Simulation summary

Calculations on a rearranged form of amorphous HfO2 with F, after adsorbing 6.7 HF per nm² (1.20 nm² cell) with rev-vdW-DF2//r2SCAN+rVV10 (remark: a rebuilt layer, which a real surface needn't reach; one patch of a glass that a learned potential made) yield a change in the vacuum level from the unmodified surface, with potentials aligned deep in the slab of -0.58 eV.

Calculations on F-adsorbed AlN(10-10) (θ = 13.0 F/nm², initially adsorbate-free surface) (0.93 nm² cell) with rev-vdW-DF2//r2SCAN+rVV10 (remark: a rebuilt layer, which a real surface needn't reach; not fully relaxed) yield a change in the vacuum level from the unmodified surface, with potentials aligned deep in the slab of 1.81 eV.

Calculations on hydroxylated anatase TiO2(001), with 4.7 terminal OH per nm², after replacing 3.1 OH per nm² by Br (1.28 nm² cell) with rev-vdW-DF2//r2SCAN+rVV10 yield a change in the vacuum level from the unmodified surface, with potentials aligned deep in the slab of 0.53 eV.

With HSE06//r2SCAN+rVV10, we obtain for Si(100)-(2×1):H (one H on each dimer atom) after adsorbing 3.4 HCl per nm² (1.18 nm² cell) (remark: a rebuilt layer, which a real surface needn't reach; r2SCAN+rVV10 missed its lab check on level shifts) a change in the vacuum level from the unmodified surface, with potentials aligned deep in the slab of 0.54 eV.

Calculations on initially bare bixbyite In2O3(111), after replacing 6.8 O per nm² by S (1.78 nm² cell) with rev-vdW-DF2//r2SCAN+rVV10 yield a change in the vacuum level from the unmodified surface, with potentials aligned deep in the slab of 0.88 eV.

With rev-vdW-DF2//r2SCAN+rVV10, we obtain for a rearranged form of amorphous Si3N4 with F and NH, after replacing 0.9 N per nm² by 3 F each (1.16 nm² cell) (remark: one patch of a glass that a learned potential made) a change in the vacuum level from the unmodified surface, with potentials aligned deep in the slab of 0.24 eV.

Calculations on the Si0.5Ge0.5(100)-(2×1):H surface (one H on each dimer atom) with 19.6 O per nm² then adsorbed (1.23 nm² cell) with r2SCAN+rVV10 (remark: a rebuilt layer, which a real surface needn't reach; one random arrangement of the alloy; this method missed its lab check on level shifts) yield a change in the vacuum level from the unmodified surface, with potentials aligned deep in the slab of 0.30 eV.

With rev-vdW-DF2//r2SCAN+rVV10, we obtain for initially bare m-ZrO2(-111) after adsorption of 6.8 HF/nm² (1.33 nm² cell) (remark: a rebuilt layer, which a real surface needn't reach) a change in the vacuum level from the unmodified surface, with potentials aligned deep in the slab of 0.49 eV.